First-principles data

WH2Cl4 + H2 → WH3Cl3 + HCl (gas-phase protonolysis) / ωB97X-D3(BJ) / W-H distance (new bond in the first product): 1.66 Å / W-H Mayer bond order (new bond in the first product): 0.89 / Hirshfeld charge on the W in the first product: 0.44 e / H-Cl distance (new bond in the second product): 1.28 Å / H-Cl Mayer bond order (new bond in the second product): 0.99